LDA predicts that Si2Te3 (space group P-31m, trigonal) has an atomic volume of 27 Å^3/atom.

PBEsol predicts that NaBaHgSb (space group F-43m, cubic) has an atomic volume of 31 Å^3/atom.

r2SCAN+SOC gives Sc2Co3Ga (space group R-3m, rhombohedral) (at 10 gigapascals) an atomic volume of 13 Å^3/atom.

r²SCAN predicts that In6PSb2As3 (space group C2) has an atomic volume of 30 Å^3/atom.

rev-vdW-DF2 gives Ti2W2Co2CuPt (space group Fmmm, orthorhombic) an atomic volume of 14 Å^3/atom.

r²SCAN gives SnC (space group P3m1, trigonal) ((0001)-plane biaxial strain: +0.8%) an atomic volume of 16 Å^3/atom.

PBEsol predicts that Zr3NiO (space group Cmcm, orthorhombic) ((001)-plane biaxial strain: +1%) has an atomic volume of 16 Å^3/atom.

r²SCAN gives Ni5SiP (space group P4/mmm, tetragonal) an atomic volume of 11 Å^3/atom.